Q: What does TASK give for IrAsP [P2_1/c]?
A: The computed excess of the least direct gap over the band gap in TASK is 0.57 eV.